According to GGA-PBEsol, Fe2P-type GePt2(10-10) (P-62m) (d_slab = 11.8 Å) has a density of states within about 0.2 eV of the Fermi level of 0.323 states/eV per atom. According to GGA-PBEsol, Au3In(100) (Pmmn) (d_slab = 4.7 Å) has a density of states within about 0.2 eV of the Fermi level of 0.356 states/eV per atom. According to GGA-PBEsol, Ga2MnTi(110) (Pmmm) (d_slab = 8.8 Å) has a density of states within about 0.2 eV of the Fermi level of 0.865 states/eV per atom, a spin polarisation near the Fermi level of -7.21 % and a largest spin moment on one atom of 2.692 μB. At the GGA-PBEsol level, the (010) surface of ZrPtSi2 (Pmc21) (6.9 Å film) shows a density of states within about 0.2 eV of the Fermi level of 0.724 states/eV per atom. At the WC level, the (111) surface of Rh (Fm-3m) (6.6 Å film) shows a density of states within about 0.2 eV of the Fermi level of 1.737 states/eV per atom. At the GGA-PBE level, D023 hafnium trialuminide(100) (d_slab = 8.0 Å) shows a density of states within about 0.2 eV of the Fermi level of 0.527 states/eV per atom. At the DFT-LDA level, CoNiSi2(110) (Pmm2) (d_slab = 8.7 Å) shows a density of states within about 0.2 eV of the Fermi level of 0.570 states/eV per atom. According to GGA-PBEsol, Bi3Sb(010) (Cm) (d_slab = 4.5 Å) has a density of states within about 0.2 eV of the Fermi level of 0.335 states/eV per atom. At the GGA-PBE level, ZrMoTe8 (P422) shows a density of states within about 0.2 eV of the Fermi level of 0.282 states/eV per atom. At the GGA-PBE level, Mo2Ta2W(010) (Fmmm) (d_slab = 4.6 Å) shows a density of states within about 0.2 eV of the Fermi level of 1.213 states/eV per atom. According to GGA-PBE, the (100) surface of TiPdSi2 (P21/m) (9.7 Å film) has a density of states within about 0.2 eV of the Fermi level of 0.507 states/eV per atom. At the DFT-LDA level, MoSi2Ti(010) (P-6m2) (d_slab = 5.8 Å) shows a density of states within about 0.2 eV of the Fermi level of 1.008 states/eV per atom. According to GGA-PBEsol, CGeSi2(11-20) (R3m) (d_slab = 6.7 Å) (remark: doubtful) has a density of states within about 0.2 eV of the Fermi level of 0.331 states/eV per atom. At the GGA-PBEsol level, CoFe4(100) (C2/m) (d_slab = 3.5 Å) (remark: doubtful) shows a density of states within about 0.2 eV of the Fermi level of 2.041 states/eV per atom. According to GGA-PBEsol, Ga3Pt2(0001) (P-3m1) (d_slab = 15.8 Å) (remark: doubtful) has a density of states within about 0.2 eV of the Fermi level of 0.220 states/eV per atom. At the GGA-PBEsol level, B2Nb3 (P4/mbm) shows a density of states within about 0.2 eV of the Fermi level of 0.271 states/eV per atom. At the GGA-PBEsol level, MnP-type zirconium monotelluride(010) (d_slab = 3.7 Å) shows a density of states within about 0.2 eV of the Fermi level of 1.097 states/eV per atom. According to GGA-PBEsol, a (100)-oriented surface of gallium(III) antimonide (GaSb) (I-4m2) (d_slab = 10.9 Å) has a density of states within about 0.2 eV of the Fermi level of 0.430 states/eV per atom. At the GGA-PBEsol level, a (110)-oriented surface of molybdenum monoarsenide (MoAs) (I41md) (d_slab = 7.1 Å) shows a density of states within about 0.2 eV of the Fermi level of 0.971 states/eV per atom. According to revPBE, CN3NbTi3 (R3m) has a density of states within about 0.2 eV of the Fermi level of 0.376 states/eV per atom. At the PBEsol+SOC level, hcp lutecium(0001) (d_slab = 8.0 Å) shows a density of states within about 0.2 eV of the Fermi level of 2.000 states/eV per atom. According to r²SCAN, TaSnSe4 (P2/m) has a density of states within about 0.2 eV of the Fermi level of 0.394 states/eV per atom. According to rev-vdW-DF2, LaY (R3m) has a density of states within about 0.2 eV of the Fermi level of 1.464 states/eV per atom. At the r²SCAN level, orthorhombic iron ditelluride(110) (d_slab = 11.9 Å) (remark: doubtful) shows a density of states within about 0.2 eV of the Fermi level of 0.724 states/eV per atom.